First-principles data

Within r2SCAN, the (1 1 0) surface of GaMnV (I4mm, #107) (12.6 Å film) is found to have a surface energy of 1.79 J m⁻².